{"formula": "bare (111)-oriented copper surface", "case": "surface Cu atom (bonded to 9 Cu, and to Ge of the adsorbate; level with the adsorbate-free surface's top heavy atom) beside intact adsorbed Ge(OMe)4, surface coverage 1.14 nm⁻²", "xc": "r2SCAN ΔSCF on r2SCAN+rVV10 geometries", "remark": "its lab check passed, but had no case like this; at best metastable, as a reacted form is lower", "Cu 2p3/2 core-level binding energy relative to E_F (calibrated against one experimental peak) [eV]": 932.90, "Cu 2p3/2 chemical shift referenced to the substrate's own Cu 2p3/2 line [eV]": 0.10, "ΔBE_initial(Cu 2p3/2) vs. substrate peak [eV]": 0.18, "final-state (screening) contribution to the Cu 2p3/2 binding energy shift from the substrate line [eV]": -0.08}
{"formula": "AuAl2", "sg": "Fm-3m", "case": "P trapped at a vacancy of Au, P next to 8 Al", "xc": "RPBE on rescaled r2SCAN geometries", "remark": "not checked against measurements; the lowest interstitial has a host atom off its site, which may take a high barrier to reach; in the undisturbed crystal it would dissolve less, bind to vacancies more strongly and perhaps move faster", "binding energy of interstitial phosphorus to the vacancy excluding ZPE (positive for attraction) [eV]": 3.26, "P–vacancy binding energy (relative to interstitial P, positive for attraction, with r2SCAN ZPE correction) [eV]": 3.26}
{"formula": "glassy In₂O₃", "case": "O atom (neighbours In at 2.11 Å (which has 6 O), In at 2.11 Å (6 O), In at 2.27 Å (6 O), In at 2.64 Å (6 O)), quenched structure 5, no defects", "xc": "LAK ΔSCF on r2SCAN geometries", "remark": "not checked against measurements; a learned potential made the glass", "O 1s core-level shift (CLS) from the mean O binding energy in the pristine film [eV]": -0.12}
{"formula": "gallium nitride (GaN)", "sg": "P6₃mc", "case": "Na_i at a perfect screw dislocation on the basal plane, Burgers vector 1/3⟨11-20⟩, line along ⟨11-20⟩, core structure: shuffle set, in the middle of a six-membered ring, one defect per 12.7 Å of line", "xc": "r2SCAN", "remark": "this method missed its lab check in Si; the core shifts or is rebuilt, so it depends on the defects' spacing", "defect–dislocation interaction energy, attraction counted as positive, Fermi energy 0.16 eV above the valence band edge [eV]": 0.73, "defect–dislocation interaction energy, attraction counted as positive, Fermi energy 2.15 eV above the valence band edge [eV]": 1.93}
{"formula": "otherwise H-covered Si(001)-2×1", "case": "band of the rock of GeH3 bonded to Si (mixed with the motion of the slab's own bonds; 4 modes per cell) at the reacting site after the step Ge2H6(g) → GeH3* + GeH3* (at the two atoms of one dimer (bare Si and bare Si)), 2.4 nm² cell", "xc": "PBEsol", "remark": "not checked against measurements; the product may have lower forms", "absolute IR intensity A per cell (E-field perpendicular to the surface) [km/mol]": 0.7}
{"formula": "rock-salt magnesium oxide", "case": "Zn_Mg defect, charge +1, spin 1/2, about D2h symmetry, nucleus: Zn with 6 O at 2.02 to 2.13 Å, part of the defect, 2.02 Å from the atom with the most spin", "xc": "DD-PBE0 on HSE06 geometries", "remark": "the sign means little, as η is near 1", "⁶⁷Zn quadrupolar coupling constant C_Q [MHz]": -22.7}
{"formula": "the reaction Al(N(CH3)2)(CH3O)* → Al(N(CH3)2)* + CH3O* on Al-terminated D023-ZrAl3(110)", "xc": "harmonic transition-state theory on rev-vdW-DF2", "remark": "this method missed its lab check on barriers", "log10 of the forward rate coefficient in s⁻¹ at 200 °C": 4.9, "log10 of the forward rate coefficient in s⁻¹ at 300 °C": 6.4, "log10 of the forward rate coefficient in s⁻¹ at 400 °C": 7.4, "log10 of the reverse rate coefficient in s⁻¹ per surface site at 300 °C, for unit coverages of the reacting species": 7.8}
{"formula": "[Ti(H₂PO₄)(H₃PO₄)(OH)(H₂O)₃]2+ (solvent: water)", "case": "octahedral, singlet, ligand bound by 2 phosphoryl O, protonated at phosphoryl O ×5; ligand, in any protonation state: phosphate", "xc": "ωB97M-V/SMD//B3LYP-D4 with no outer waters", "ε_HOMO [eV]": -11.720, "lowest unoccupied MO energy (orbital may be spatially diffuse) [eV]": -1.056, "solvation energy ΔE_solv in implicit solvent [kJ mol⁻¹]": -898.5, "electric dipole moment μ (centre-of-mass origin) [D]": 18.37}
{"formula": "amorphous Si₂₈B₆P₄O₇₅ (BPSG, 3 B : 2 P : 14 Si)", "case": "reaction P-O + HCl → P-Cl + H-O of one molecule with one P-O bond, one low-TS site: 1.56 Å P–O bond, target P with 4 O nearest neighbours, departing O with 1 P and 1 Si nearest neighbours at an angle of 134° to the bond, at the saddle point", "xc": "r2SCAN+rVV10", "remark": "the glass is a bond-switching model; other bonds change too; the highest of 2 saddles", "imaginary vibrational frequency with the remaining glass atoms frozen [cm-1]": 410, "interatomic distance from the attacked P center to the leaving-group O [angstrom]": 2.28, "distance between the attacked P and the Cl of the molecule [angstrom]": 1.98, "distance between the Cl of the molecule and the transferred H [angstrom]": 3.03, "distance d(O–H) between the leaving and transferred atoms [angstrom]": 1.36}
{"formula": "bare Co(0001)", "case": "C atom (bonded to H and 2 C) of intact adsorbed PhSH, coverage 1.19 per nm²", "xc": "PBEsol ΔSCF on r2SCAN+rVV10 geometries", "remark": "its lab check passed, but had no case like this; at best metastable, as a reacted form is lower", "C 1s core-level binding energy relative to E_F (calibrated against one experimental peak) [eV]": 284.75}
{"formula": "the Si vacancy on Si-terminated C40 NbSi2(10-11)", "case": "top atoms shifted to the lowest form found in the cut's own cell", "xc": "r2SCAN", "remark": "this method missed its lab check on pure metals' adatoms; its lowest form is 2 × Si vacancy plus Si adatom; a lower path may exist; this form of the face wouldn't be stable in equilibrium", "E_m (∥ [010]) [eV]": 1.17, "Q_∥ (E_f + E_m) for diffusion parallel to [010], stoichiometric crystal at 300 °C [eV]": 1.36, "migration barrier along [010] relative to the lowest metastable state on the path [eV]": 0.98, "energy difference ΔE (saddle point minus unreconstructed defect) for the [010] migration path [eV]": 1.00, "hopping barrier across [010] [eV]": 1.29, "sum of formation and migration energies for diffusion across [010], stoichiometric composition at 300 °C [eV]": 1.48}
{"formula": "outward transport of fluorine atoms at the TaSi₂ (101̄2) facet terminated by silicon", "case": "weakest-bound of 5 F adatoms per supercell (4.9 atoms/nm²), from its preferred site 2.15 to 4.3 Å below the surface to its preferred subsurface site in the top 2.15 Å, others still adsorbed", "xc": "BEEF-vdW on rescaled rev-vdW-DF2 geometries", "remark": "not checked against measurements; a host atom moved far off its site; a lower route may have been missed; the saddle leads to a state with a displaced host atom; not the effective barrier, as the route passes a lower minimum that would trap the atom", "energy of the saddle point relative to the starting site, without zero-point energy [eV]": 0.70}
{"formula": "splitting of GaF₂(H₂O)-OGa(OH)₂(H₂O) (Ga₂O₃ model cluster) at the Ga–O bond by H₂O₂ (its O–O bond remaining unbroken) under aqueous conditions", "case": "3 added explicit waters, c(etchant) = 1 mol/L, via initial addition of the new group to the metal", "xc": "r2SCAN-D4/SMD//B3LYP-D4", "remark": "this method missed its lab check; includes the metal's uptake of water; the metal may hold too few waters; forms with a further bridge, which can be much lower, were left out", "G_rel of the reactant complex (RC) at 25 °C, with the infinitely separated reactants set to zero [kJ mol⁻¹]": -43.1, "Gibbs free energy of the first transition state (Ga-O bond formation and H transfer) relative to the separated reactants at 25 °C [kJ mol⁻¹]": -20.1, "ΔG(separated reactants → intermediate) at 25 °C, with the bond still intact and a new ligand other than water on the metal [kJ mol⁻¹]": -37.6, "G_rel(TS2) at 25 °C (Ga–O bond rupture, isolated reactants = 0) [kJ mol⁻¹]": -4.9, "relative Gibbs energy of the post-reaction complex (25 °C, separated reactants as zero) [kJ mol⁻¹]": -22.1}
{"formula": "gas-phase ligand exchange between Ti(CH₃)₂F₂ and Al(CH₃)₃ to form Ti(CH₃)₃F and Al(CH₃)₂F", "xc": "ωB97M-V//ωB97X-D3(BJ)", "remark": "not checked against measurements", "enthalpy change from reactants to products at 298 K [kJ mol⁻¹]": 20.5, "Δ_rG(100 °C, 1 bar) [kJ mol⁻¹]": 14.2, "Δ_rG(200 °C, 1 bar) [kJ mol⁻¹]": 12.7, "Δ_rG(300 °C, 1 bar) [kJ mol⁻¹]": 11.2, "Δ_rG(400 °C, 1 bar) [kJ mol⁻¹]": 9.8}
{"formula": "amorphous indium zinc oxide with an atomic In:Zn ratio of 1:2", "case": "O atom (bonded to 1 In and 3 Zn at 1.92 to 2.19 Å), quenched structure 7, no defects", "xc": "HSE06 on r2SCAN geometries", "remark": "such values missed their lab check; a learned potential made the glass", "¹⁷O quadrupole coupling constant (C_Q) [MHz]": 2.06}
{"formula": "w-aluminum nitride", "case": "Ca_Al-Ga_Al pair, charge +1, spin 1, about C1 symmetry, nucleus: Ga with 4 N at 1.92 to 1.95 Å, part of the defect, 1.95 Å from the atom with the most spin", "xc": "PBEsol on HSE06 geometries", "remark": "the isotropic part lacks core polarization", "isotropic hf interaction constant a of ⁶⁹Ga [MHz]": -31.5, "dipolar hyperfine coupling T(⁶⁹Ga) (A∥ = A_iso + 2T) [MHz]": 1.96}
{"formula": "In-Ga-Zn oxide (amorphous, 3:2:1 metal atomic ratio)", "case": "In atom (neighbours O at 2.14, 2.14, 2.15, 2.40 and 2.49 Å; H at 1.80 Å; nearest metal In at 3.16 Å; 1.8 Å from the defect) at an O vacancy holding one H (charge +1; as H on metal; the missing O was bonded to 3 In; nearest metals In at 2.0 Å, In at 2.5 Å, In at 3.2 Å, In at 3.3 Å and Ga at 3.5 Å)", "xc": "LAK ΔSCF on r2SCAN geometries", "remark": "not checked against measurements; a learned potential made the glass; without the cell's charged background, about 0.2 eV higher per unit of positive charge", "In 3d core-level shift (CLS) from the mean In binding energy in the pristine film [eV]": 0.04}
{"formula": "N vacancy plus O close to the interface between SiO₂ and the (11̄00) face of GaN", "case": "depth in GaN = 0.5 Å, relative to interface 1", "xc": "TASK", "remark": "one site in one model; shallow levels aren't counted", "lowest-energy charge state with the Fermi level at the GaN valence band edge [e]": 1, "lowest-energy charge state with the Fermi level at the GaN CBM [e]": -1}
{"formula": "α-quartz GeO2", "sg": "P3121", "case": "Al on Ge's site next to Y on Ge's site, charge -1, spin 1/2, about C1 symmetry, nucleus: Ge with 4 O at 1.71 to 1.75 Å, 3.58 Å from the atom with the most spin", "xc": "r2SCAN on HSE06 geometries", "C_Q(⁷³Ge) [MHz]": 21.3, "atomic spin population (Voronoi partitioning) [electrons]": -0.001}
{"formula": "4H-silicon carbide", "case": "C_Si-Va_Si pair, on a hexagonal Si lattice site and a quasi-cubic Si lattice site, respectively, total spin moment 3 μB in the -1 charge state and 2 μB in the -2 charge state", "xc": "HISS", "remark": "the spin is unsure; from an extrapolated curve; such barriers missed their lab check, and real ones can be far lower", "classical thermal barrier for electron capture from the 1D configuration-coordinate model, starting charge state -1 [eV]": 0.18}
{"formula": "monoclinic HfO₂(1̄11) hydroxylated to 2.3 bridged and 2.3 terminal OH groups/nm²", "case": "surface O atom (bonded to 2 H and Hf; donating an H bond to O; 0.1 Å above the adsorbate-free surface's top heavy atom) beside reacted SF4 (split into F3S (on O) and F (on Hf)), surface coverage 0.76 nm⁻²", "xc": "HSE06 ΔSCF on r2SCAN+rVV10 geometries", "remark": "its lab check passed, but had no case like this; other products may be lower", "O 1s binding energy (referenced to the vacuum level of the adsorbate-free surface, calibrated to one measured line) [eV]": 538.96, "O 1s chemical shift referenced to the substrate's own O 1s line [eV]": 3.77}
{"formula": "Hf₂Si₂O₅N₂ with an amorphous structure", "case": "reaction Si-O + HBr → Si-Br + H-O of one molecule with one Si-O bond, single 1.64 Å bond picked for low TS energy, attacked Si 4-fold coordinated by O, leaving O 2-fold coordinated by Si, bond angle at that O 135°", "xc": "r2SCAN on r2SCAN+rVV10 geometries", "remark": "the same calculation in r2SCAN+rVV10 missed its lab check on reaction energies; a learned potential made the glass; other bonds change too; the search is unsure in glasses with a metal; the molecule splits at another bond first", "reaction energy relative to the gas-phase molecule and the pristine glass (negative = exothermic) [eV]": 1.40}
{"formula": "ordered Hf₀.₅Zr₀.₅O₂", "sg": "Pc", "case": "Ga_Hf-Ti_Hf pair, ordered alloy, ground-state structure in each charge state", "xc": "r2SCAN", "remark": "the pair may not be bound; not checked against measurements", "relaxation volume for q = -2, E_F at the VBM [Å^3]": 0.4, "V_rel (q = -2, E_F = CBM) [Å^3]": -3.8}
{"formula": "homogeneous gas-phase protolytic reaction between W(OH)₂Cl₃ and H₂O producing W(OH)₃Cl₂ and HCl", "xc": "ωB97X-D3(BJ)", "distance between the newly bonded W and O atoms in the first product [angstrom]": 1.86, "MBO(W–O) for the new bond in the first product": 1.21, "Hirshfeld charge of W in the first product [e]": 0.72, "length of the new hydrogen–chlorine bond in the second reaction product [angstrom]": 1.28, "H–Cl Mayer bond order in the second product (new bond)": 0.99}